Calculations on trigonal Ca2MgIn6 (P-3m1, no. 164) with r²SCAN (remark: metallic, and in good metals electrons carry most of the heat) yield a B/G ratio of 3.04, a speed of sound (longitudinal) of 3.37 km s⁻¹, a vt of 1.61 km s⁻¹, a mean sound speed of 1.81 km s⁻¹, a Debye temperature (ΘD) of 181 K and a minimum lattice thermal conductivity of 0.41 W m-1 K-1.